DFT results

Within DFT (PBEsol), monoclinic PbCdSnTe3 (Cm) (uniaxial strain ∥ [100]: +4.5%) is found to have an E_strain of 11.03 meV per atom and a stress along the uniaxial loading direction (positive for tension) of 1.954 GPa.

Within DFT (PBEsol), tetragonal CsSnIBr2 (P4/mmm) (+2% uniaxial deformation along [110], cell otherwise fixed) is found to have an E_strain of 1.636 meV per atom and a stress along the uniaxial loading direction (positive for tension) of 0.673 GPa.

Within BLYP, cubic cuprous oxide (Pn-3m) (+1.5% (001) biaxial strain) is found to have an E_strain of 1.188 meV per atom and an average in-plane normal stress (+ tensile, − compressive) of 0.898 GPa.

wurtzite silicon carbide (-0.75% (10-10) biaxial strain) was studied in GFN1-xTB (tight binding), where its E_strain equals 1.863 meV per atom and its average in-plane normal stress (+ tensile, − compressive) equals -3.535 GPa.

rhombohedral ordered MgSn0.5Si0.5O3 (R3) (+3% biaxial (0001) strain at constant perpendicular cell length) was studied in PBEsol+D3(BJ), where its E_strain equals 25.79 meV per atom and its average in-plane normal stress (+ tensile, − compressive) equals 13.26 GPa.

monoclinic Ru4PtCu4Al3 (Cm) (-2% (001) biaxial strain) was studied in MACE-MPA-0 (machine-learned potential), where its E_strain equals 9.858 meV per atom and its average in-plane normal stress (+ tensile, − compressive) equals -6.148 GPa.

Within MACE-MPA-0 (machine-learned potential), monoclinic ordered Sn0.25Ge0.75Te (Cm) (+2.4% (001) biaxial strain) is found to have an E_strain of 3.865 meV per atom and an average in-plane normal stress (+ tensile, − compressive) of 0.847 GPa.

Within PBE+D3(BJ), hexagonal NbPBr (P-6m2) (+1.5% (0001) biaxial strain) is found to have an E_strain of 2.362 meV per atom and an average in-plane normal stress (+ tensile, − compressive) of 1.492 GPa.

tetragonal ordered In0.5Ga0.375Al0.125N (P-4) (+2% (001) biaxial strain) was studied in GFN1-xTB (tight binding), where its E_strain equals 4.092 meV per atom and its average in-plane normal stress (+ tensile, − compressive) equals 2.199 GPa.

orthorhombic ordered W0.5Mo0.5O3 (Pmm2) (+1% (010) biaxial strain) was studied in PET-OMat-S (machine-learned potential), where its E_strain equals 3.281 meV per atom and its average in-plane normal stress (+ tensile, − compressive) equals 3.551 GPa.

CuTaS3 (Pnma) (+1.5% biaxial strain in the (001) plane) was studied in DFT (PBEsol), where its E_strain equals 2.971 meV per atom and its average in-plane normal stress (+ tensile, − compressive) equals 1.739 GPa.

tetragonal platinum(II) sulfide (under +3.6% shear between [110] and [001]) was studied in DFT (r2SCAN), where its E_strain equals 2.193 meV per atom and its shear component of the stress tensor equals 1.049 GPa.

A sheet of HfTaSe4 (+1.5% biaxial strain in its plane) was studied in PET-OMat-S (machine-learned potential), where its E_strain equals 4.295 meV per atom and its mean normal membrane stress (tension positive) equals 1.169 N/m.

Within GFN1-xTB (tight binding), wurtzite indium nitride (-3% (10-10) biaxial strain) is found to have an E_strain of 12.70 meV per atom and an average in-plane normal stress (+ tensile, − compressive) of -3.958 GPa.

Within PET-OMat-S (machine-learned potential), orthorhombic Ag3Cu2NiSn2 (Pmm2) (-1.5% biaxial (010) strain at constant perpendicular cell length) is found to have an E_strain of 5.130 meV per atom and an average in-plane normal stress (+ tensile, − compressive) of -3.410 GPa.

B27 titanium monosilicide (under +2.4% shear between [100] and [010]) was studied in MACE-MPA-0 (machine-learned potential), where its E_strain equals 3.612 meV per atom and its shear component of the stress tensor equals 3.274 GPa.

Within DFT (PBEsol), trigonal ordered Mg0.5Zn0.5O (P3m1) (+1.5% biaxial (0001) strain at constant perpendicular cell length) is found to have an E_strain of 4.711 meV per atom and an average in-plane normal stress (+ tensile, − compressive) of 4.420 GPa.

monoclinic Fe5Co2Ni3 (P2/m) (uniaxial strain ∥ [010]: -1%) was studied in MEAM (force field), where its E_strain equals 0.784 meV per atom and its stress along the uniaxial loading direction (positive for tension) equals -2.242 GPa.

Sr2Nb2O7 (Cmc21) (-1.5% biaxial strain in the (100) plane) was studied in DFT (r2SCAN), where its E_strain equals 3.660 meV per atom and its average in-plane normal stress (+ tensile, − compressive) equals -2.589 GPa.

Within rigid-ion Morse (force field), monoclinic ordered Ge0.25Si0.75O2 (C2) (-0.8% (001) biaxial strain) is found to have an E_strain of 0.246 meV per atom and an average in-plane normal stress (+ tensile, − compressive) of -0.358 GPa.

orthorhombic Fe3Co2Ni (Cmmm) (+2% biaxial (001) strain at constant perpendicular cell length) was studied in DFT (PBE) (remark: doubtful), where its E_strain equals 9.822 meV per atom.

Within WC, Zn3PBi (Pmm2) (+1.6% biaxial strain in the (001) plane) (remark: doubtful) is found to have an E_strain of 0.883 meV per atom.

Within EAM (force field), monoclinic CoAu2Cu (C2/m) (+2% (100) biaxial strain) is found to have an E_strain of 8.028 meV per atom and an average in-plane normal stress (+ tensile, − compressive) of 4.257 GPa.

CuGaSSe (P3m1) (+1% biaxial strain in the (11-20) plane, other dimensions held) was studied in PET-OMat-S (machine-learned potential), where its E_strain equals 1.776 meV per atom and its average in-plane normal stress (+ tensile, − compressive) equals 1.307 GPa.

corundum-type gallium oxide (uniaxial strain ∥ [1-100]: -0.75%) was studied in DFT (PBEsol), where its E_strain equals 0.512 meV per atom and its stress along the uniaxial loading direction (positive for tension) equals -2.083 GPa.

Within MACE-MPA-0 (machine-learned potential), orthorhombic VWC2 (Pmm2) (-4.5% (001) biaxial strain) is found to have an E_strain of 102.4 meV per atom and an average in-plane normal stress (+ tensile, − compressive) of -39.61 GPa.

Within GFN1-xTB (tight binding), orthorhombic ordered Si0.125Ge0.875 (Pmm2) (+2% biaxial (100) strain at constant perpendicular cell length) is found to have an E_strain of 8.488 meV per atom and an average in-plane normal stress (+ tensile, − compressive) of 2.724 GPa.

Within PET-OMat-S (machine-learned potential), orthorhombic BaPbHfZrO6 (Pmmm) (+1.5% (001) biaxial strain) is found to have an E_strain of 5.939 meV per atom and an average in-plane normal stress (+ tensile, − compressive) of 4.202 GPa.

Within DFT (PBEsol), monoclinic CuGaW2O8 (P2) (-0.75% (100) biaxial strain) is found to have an E_strain of 1.185 meV per atom and an average in-plane normal stress (+ tensile, − compressive) of -2.092 GPa.

InGa2AlSe6 (R3) (+0.8% biaxial strain in the (0001) plane) was studied in DFT (PBEsol), where its E_strain equals 1.217 meV per atom and its average in-plane normal stress (+ tensile, − compressive) equals 1.119 GPa.

TaTiN2 (Imm2) (+3% biaxial strain in the (010) plane) was studied in PET-OMat-S (machine-learned potential), where its E_strain equals 36.77 meV per atom and its average in-plane normal stress (+ tensile, − compressive) equals 18.10 GPa.

Within DFT (PBEsol), high-temperature LaIr2Si2 (uniaxial strain ∥ [001]: +2%) is found to have an E_strain of 3.602 meV per atom and a stress along the uniaxial loading direction (positive for tension) of 3.508 GPa.